Calculated properties

Q: What does r²SCAN give for GaZn₂LaGe (P4/nmm)?
A: The reflectance (450 nm) is 56 %, the reflectance (550 nm) is 56 %, the reflectance (633 nm) is 56 % and the reflectance (650 nm) is 55 %.

Task: estimate the r²SCAN result for Zr₂B (R3m).
Answer: reflectance (450 nm) 51 %, reflectance (550 nm) 51 %, reflectance (633 nm) 59 % and reflectance (650 nm) 60 %

Q: What does r²SCAN give for In₄Pd (P4/mmm)?
A: The reflectance (450 nm) is 77 %, the reflectance (550 nm) is 75 %, the reflectance (633 nm) is 78 % and the reflectance (650 nm) is 78 %.

Task: estimate the r²SCAN result for Ti₅C₄O (Immm).
Answer: reflectance (450 nm) 43 %, reflectance (550 nm) 36 %, reflectance (633 nm) 33 % and reflectance (650 nm) 33 %